Calculated properties

r2SCAN predicts that BaCa₂RuO₅ (barium calcium ruthenium oxide) (Immm) has a net magnetization of 0.00 μB/atom.
r²SCAN+rVV10 gives Na3 Sb1 Te3 (P2₁3) a net magnetization of 0.00 μB/atom.
PBEsol gives YHf₂B₆ (yttrium hafnium boride) (P6/mmm) a net magnetization of 0.00 μB/atom.
r2SCAN gives AgHg₂InSe₄ (silver mercury indium selenide) (Cm) a net magnetization of 0.00 μB/atom.